Simulation summary

* Al₂AsSb in P2, #3, Si substitutional on Al (site 2 of 2), 1 in 12: SCAN (remark: doubtful: it includes the strain energy of another functional's geometry) energy of substitution 1.9 eV